Simulation summary

compound, space group, system, functional, remark, "transverse orbital magnetoresistance Δρ/ρ (averaged over three axes, with field times mean free path at 100 T nm) [%]", "transverse orbital magnetoresistance Δρ/ρ (averaged over three axes, with field times mean free path at 1000 T nm) [%]", "longitudinal orbital magnetoresistance Δρ/ρ (averaged over three axes, with field times mean free path at 100 T nm) [%]", "longitudinal orbital magnetoresistance Δρ/ρ (averaged over three axes, with field times mean free path at 1000 T nm) [%]"
Chevrel-phase YMo6Se8, -, structure optimized with r2SCAN, r2SCAN + spin-orbit coupling + Boltzmann transport with a constant mean free path, not checked against measurements, 1.1, 38, 0.68, 26
B33 TiNi, -, "crystal structure from r2SCAN, cell edges a, c, b in order of increasing length", HSE06 + Boltzmann transport with a constant mean free path, not checked against measurements, 1.1, 33, 0.48, 7.6
TlCu2Se2, No. 139, structure optimized with r2SCAN, LAK + Boltzmann transport with a constant mean free path, not checked against measurements, 1.0, 39, 0.64, 23
Lu5Ni2In4, No. 55, "structure optimized with r2SCAN, axes chosen so that b > a > c", LAK + Boltzmann transport with a constant mean free path, not checked against measurements, 3.0, 58, 1.2, 15
GeP3, No. 166, structure optimized with r2SCAN, LAK + Boltzmann transport with a constant mean free path, not checked against measurements, 0.58, 21, 0.33, 14
Mg3Ir, No. 194, structure optimized with r2SCAN, r2SCAN + Boltzmann transport with a constant mean free path, not checked against measurements, 1.2, 29, 0.78, 14
La5Ru3Al2, No. 199, structure optimized with r2SCAN, r2SCAN + spin-orbit coupling + Boltzmann transport with a constant mean free path, not checked against measurements, 2.7, 67, 1.5, 25
Hf2SnC MAX phase, P63/mmc, r2SCAN structure, PBEsol + Boltzmann transport with a constant mean free path, not checked against measurements, 0.81, 25, 0.31, 7.2
ZrAs2, No. 62, "DFT-r2SCAN optimised structure, b_0 < a_0 < c_0", LAK + Boltzmann transport with a constant mean free path, not checked against measurements, 4.4, 110, 1.3, 21
Hf3Ir5B2, No. 127, structure optimized with r2SCAN, LAK + Boltzmann transport with a constant mean free path, not checked against measurements, 0.94, 63, 0.45, 18
Ca2Ag7, No. 63, "DFT-r2SCAN optimised structure, b_0 < a_0 < c_0", r2SCAN + Boltzmann transport with a constant mean free path, not checked against measurements, 6.3, 97, 3.0, 37
NaCl-type ScAs, -, structure optimized with r2SCAN, LAK + Boltzmann transport with a constant mean free path, not checked against measurements, 1.4, 79, 0.090, 1.4
YMgTl, No. 189, structure optimized with r2SCAN, PBEsol + Boltzmann transport with a constant mean free path, not checked against measurements, 2.4, 110, 0.57, 11
Li2AuSn2, I41/amd, r2SCAN structure, PBEsol + Boltzmann transport with a constant mean free path, not checked against measurements, 2.8, 54, 1.1, 17
9R Li, -, structure optimized with r2SCAN, r2SCAN + Boltzmann transport with a constant mean free path, not checked against measurements, 0.91, 14, 0.056, 1.2
Ba7Al4Ge9, No. 42, "structure optimized with r2SCAN, axes chosen so that b > a > c", LAK + Boltzmann transport with a constant mean free path, not checked against measurements, 3.8, 100, 1.4, 22
Li2BaMg2Ge2, No. 166, structure optimized with r2SCAN, r2SCAN + spin-orbit coupling + Boltzmann transport with a constant mean free path, "not checked against measurements; its Fermi surface is small, so slight doping could change this greatly", 3.8, 200, 1.2, 24
BaMg2Ge2, No. 139, structure optimized with r2SCAN, LAK + Boltzmann transport with a constant mean free path, not checked against measurements, 3.4, 130, 0.90, 6.9
Ru3Al2B2, No. 65, "structure optimized with r2SCAN, axes chosen so that b > a > c", HSE06 + Boltzmann transport with a constant mean free path, not checked against measurements, 0.90, 33, 0.25, 6.5
Sc2Ni2Sn, No. 127, structure optimized with r2SCAN, PBEsol + Boltzmann transport with a constant mean free path, not checked against measurements, 0.99, 28, 0.39, 6.9
La3Al11, Immm, "r2SCAN structure, axes a < b < c", r2SCAN + Boltzmann transport with a constant mean free path, not checked against measurements, 6.7, 110, 3.7, 39
Lu5Tl3, No. 193, structure optimized with r2SCAN, LAK + Boltzmann transport with a constant mean free path, not checked against measurements, 4.9, 110, 2.0, 30
Li2CdSn, No. 225, structure optimized with r2SCAN, r2SCAN + Boltzmann transport with a constant mean free path, not checked against measurements; the lattice has imaginary phonons at 295 K in one or more functionals, 1.5, 38, 1.1, 16
Hf2PdH2, No. 139, structure optimized with r2SCAN, PBEsol + Boltzmann transport with a constant mean free path, not checked against measurements, 1.1, 34, 0.57, 15
CaCu2Si2, No. 139, structure optimized with r2SCAN, PBEsol + Boltzmann transport with a constant mean free path, not checked against measurements, 0.50, 19, 0.20, 9.1
ZrAl3-type Pd3In, -, structure optimized with r2SCAN, LAK + Boltzmann transport with a constant mean free path, not checked against measurements, 2.9, 69, 1.7, 43
Pd3Tl2Se2, No. 166, structure optimized with r2SCAN, HSE06 + Boltzmann transport with a constant mean free path, not checked against measurements, 3.5, 90, 2.0, 39
Nb2InC MAX phase, P63/mmc, r2SCAN structure, HSE06 + Boltzmann transport with a constant mean free path, not checked against measurements, 1.0, 28, 0.52, 13
C15 CaPt2, -, structure optimized with r2SCAN, HSE06 + Boltzmann transport with a constant mean free path, not checked against measurements, 1.7, 46, 1.2, 27
LaIr2B2C, No. 139, structure optimized with r2SCAN, r2SCAN + Boltzmann transport with a constant mean free path, not checked against measurements, 0.95, 23, 0.43, 9.9
Ru2B3, No. 194, structure optimized with r2SCAN, PBEsol + Boltzmann transport with a constant mean free path, not checked against measurements, 0.29, 14, 0.028, 1.1
Ag2Te2O7, Imma, "r2SCAN structure, axes a < c < b", r2SCAN + Boltzmann transport with a constant mean free path, "not checked against measurements; its Fermi surface is small, so slight doping could change this greatly; it has a gap, or nearly one, in some functional, so may be no metal", 1.9, 72, 0.52, 4.2